AgPtTa3W3 in Pmmm, -2.25% (001) biaxial strain; r²SCAN (remark: doubtful); E(ε) − E(0) 20.43 meV per atom
10H-SiC in P3m1, +3.6% uniaxial strain along [1-100], other dimensions held; Tersoff (force field); E(ε) − E(0) 19.47 meV per atom; tension-positive uniaxial stress 16.37 GPa
CuInSSe in I2_12_12_1, -3% (001) biaxial strain; LDA; E(ε) − E(0) 9.779 meV per atom; mean in-plane normal stress in the tension-positive convention -2.397 GPa
GeSb2Te7Y2 in P3m1, +1.5% (0001) biaxial strain; rev-vdW-DF2; E(ε) − E(0) 3.058 meV per atom; mean in-plane normal stress in the tension-positive convention 1.008 GPa
InBN2 in Cm, +2% uniaxial strain along [010]; r²SCAN; E(ε) − E(0) 6.658 meV per atom; tension-positive uniaxial stress 9.489 GPa
GeHf2O8Si in I-4, -1.5% uniaxial strain parallel to [100]; MACE-MPA-0 (machine-learned potential); E(ε) − E(0) 2.231 meV per atom; tension-positive uniaxial stress -4.609 GPa
Co2Fe3Pt in P-3m1, +1.12% shear deformation between [11-20] and [0001]; PET-OMat-S (machine-learned potential); E(ε) − E(0) 0.094 meV per atom; shear stress 0.267 GPa
Ruddlesden–Popper Sr3Ti2O7 in I4/mmm, -2% biaxial strain in the (001) plane; PET-OMAD-S (machine-learned potential); E(ε) − E(0) 10.04 meV per atom; mean in-plane normal stress in the tension-positive convention -6.608 GPa
AlCl3, free-standing 2D crystal, both in-plane lattice constants changed by -1%; r²SCAN; E(ε) − E(0) 1.846 meV per atom; mean in-plane 2D stress (positive = tensile) -0.625 N/m
CdSSe4 in Pmn2_1, uniaxial [100] strain of +1.6%, laterally clamped; MACE-MPA-0+D3(BJ) (machine-learned potential); E(ε) − E(0) 1.242 meV per atom; tension-positive uniaxial stress 0.784 GPa
AlNbO4 in Cmmm, +2% uniaxial strain along [001]; LDA; E(ε) − E(0) 4.964 meV per atom; tension-positive uniaxial stress 8.011 GPa
HfS2Se2Sn, free-standing 2D crystal, uniaxial strain of +3% in the sheet plane, transverse to the shortest primitive vector; GGA-PBEsol; E(ε) − E(0) 5.937 meV per atom; uniaxial membrane stress (negative in compression) 1.487 N/m